## Ir(111) (clean surface), surface Ir atom (bonded to 9 Ir, and to Cl of the adsorbate; 0.1 Å above the adsorbate-free surface's top heavy atom; one of 3 alike) beside intact adsorbed SiHCl3, coverage 0.98 per nm²
RPBE ΔSCF on r²SCAN+rVV10 geometries results
remark: its lab check passed, but had no case like this; partly dissociated, with a bond stretched by over 18%; at best metastable, as a reacted form is lower
Ir 4f7/2 core-level binding energy relative to E_F (calibrated against one experimental peak): 60.60 eV
Ir 4f7/2 core-level shift with respect to the substrate line: -0.21 eV